| formula | case | theory | remark | infrared intensity I_⊥ (per cell, field perpendicular to the surface plane) [km/mol] |
|---|---|---|---|---|
| low-cristobalite SiO2(101) (single-silanol coverage: 4.9 nm⁻²) | band of the Mo-C stretch of C bonded to Mo and O (the lower in wavenumber of 2 such; one mode per cell) at the reacting site after the step Mo(CO)6 → Mo(CO)5* + CO, cell area 1.6 nm² | DFT (PBEsol) | not checked against measurements; the product may have lower forms | 0.8 |
| bare Si(001)-2×1 | band of the Si-H stretch of SiH bonded to two Cl and Ge (one mode per cell) at the reacting site after the step SiH2Cl2(g) → SiHCl2* + H* (at neighbouring atoms of two dimers in one row (bare Ge and bare Ge)), cell area 2.4 nm² | rev-vdW-DF2 | not checked against measurements; the product may have lower forms | 12 |
| β-Si3N4(0001) with 6.0 NH2/nm² and 6.0 NH/nm² | band of the C-C stretch of CH bonded to two C and Hf (mixed with the skeletal bend at Hf bonded to five C and three N; the lower in wavenumber of 2 such; one mode per cell) at the reacting site after the step N-H* + HfCp(NMe2)3 → N-Hf(C5H5)(NMe2)2* + HNMe2, cell area 1.5 nm² | rev-vdW-DF2 | not checked against measurements; the product may have lower forms | 0.1 |
| otherwise H-covered Ge(110) | band of the Ge-H stretch of GeH bonded to three Ge (2 modes per cell) at the reacting site after the step PH3(g) → PH2* + H* (at two bonded surface atoms (bare Ge and bare Ge)), 1.4 nm² cell | rev-vdW-DF2 | not checked against measurements; the product may have lower forms | 22 |
| hydroxylated monoclinic HfO2(-111), with 2.3 terminal OH and 2.3 bridging OH per nm² | band of the bend of OH bonded to two Hf (the highest in wavenumber of 5 such; one mode per cell) at the reacting site after the step O-H* + HfBr4 → O-HfBr3* + HBr, 1.3 nm² cell | DFT (PBEsol) | not checked against measurements; the product may have lower forms | 0.2 |